First-principles data

We ran DFT (r2SCAN) on Nb<sub>4</sub>WO<sub>13</sub> (P1) and found that its magnetic moment is 0.00 μB per atom.